First-principles data

Li₄SO (No. 123) by r2SCAN meta-GGA (remark: doubtful: it includes the strain energy of another functional's geometry) => ΔE_mix vs. Fm3̄m Li₂S and Fm3̄m Li₂O 135.9 meV atom⁻¹
InB₄Sb₅ (No. 8) by HSE06 hybrid DFT => DOS within ~0.4 eV of E_F 0.089 states/eV per atom
HfSHBr (No. 160) by MACE-MPA-0+D3(BJ) (machine-learned potential) => bulk modulus B 67 GPa
Ca2Ag (I4/mcm) by GGA-PBEsol => mean atomic volume 29.7 A^3/atom